| crystal | space group | case | functional | result |
|---|---|---|---|---|
| tetragonal In3Ti | I4/mmm | - | PET-MAD-S 1.6 (machine-learned potential) | softest optical mode frequency at q = 0 (negative if unstable) 86.39 1/cm |
| BaIn2AgZn | I4mm | on the lattice of BaMg2AgZn | DFT-PBEsol | softest optical mode frequency at q = 0 (negative if unstable) 74.66 1/cm |
| orthorhombic Ga5Zr3 | Pmmm | - | DFT-PBEsol | softest optical mode frequency at q = 0 (negative if unstable) 87.85 1/cm |
| rhombohedral AuPd2RhMg4 | R-3m | +1% [0001] uniaxial strain | PET-MAD-S 1.6 (machine-learned potential) | softest optical mode frequency at q = 0 (negative if unstable) 75.06 1/cm |
| AuIn2 | Fm-3m | +1.5% uniaxial strain along [110] | hybrid DFT (HSE06) | softest optical mode frequency at q = 0 (negative if unstable) 109.2 1/cm |
| cubic AlPdPtMg | F-43m | - | HSEsol | softest optical mode frequency at q = 0 (negative if unstable) 112.8 1/cm |
| alpha-SrSiO3 | C2/c | (100)-plane biaxial strain: +0.8% | rigid-ion Morse (force field) | softest optical mode frequency at q = 0 (negative if unstable) 64.02 1/cm |
| tetragonal Rh2Ti2SbAs | P-4m2 | - | DFT-PBEsol | softest optical mode frequency at q = 0 (negative if unstable) 116.3 1/cm |
| rhombohedral Ni2PdCo | R3m | (0001)-plane biaxial strain: +2.4% | PET-OMat-S (machine-learned potential) | softest optical mode frequency at q = 0 (negative if unstable) 79.16 1/cm |
| rhombohedral YAg2KCl6 | R-3 | - | DFT (r2SCAN) | softest optical mode frequency at q = 0 (negative if unstable) 34.12 1/cm; relative permittivity εr (electronic contribution, averaged over directions) 2.752; direction-averaged n(0) 1.659; optical birefringence (extraordinary minus ordinary) -0.168 |
| monoclinic Al2InNAs2 | Cm | under 12 GPa | DFT (r2SCAN) | softest optical mode frequency at q = 0 (negative if unstable) 56.68 1/cm |
| Pb2SeTe | Pmm2 | +2.4% uniaxial strain along [010], other dimensions held | DFT-PBEsol | softest optical mode frequency at q = 0 (negative if unstable) -50.82 1/cm |
| orthorhombic Hg3CdTe4 | Amm2 | - | Stillinger-Weber (force field) | softest optical mode frequency at q = 0 (negative if unstable) 39.76 1/cm |
| AgAuSe2 | C2/m | - | DFT (r2SCAN) | softest optical mode frequency at q = 0 (negative if unstable) 40.76 1/cm |
| tetragonal RhPdBaGe2 | I-4m2 | - | DFT-PBEsol | softest optical mode frequency at q = 0 (negative if unstable) 89.13 1/cm; ρab (phonon-limited, 300 K) 42.62 uOhm cm; phonon-induced electrical resistivity in the c direction at room temperature 45.06 uOhm cm; electron-phonon coupling constant λ 0.504; electronic MFP λe (T = 300 K) 3.904 nm |
| trigonal Ni3Rh5Ir | P31m | lattice fixed to that of Co5IrNi3 | PET-OMat-S (machine-learned potential) | softest optical mode frequency at q = 0 (negative if unstable) 128.5 1/cm |